First-principles data

| Compound | Symmetry | Method | Electron effective mass [electron masses] |
|---|---|---|---|
| NaAgS | Cmme | PBEsol | 0.37 |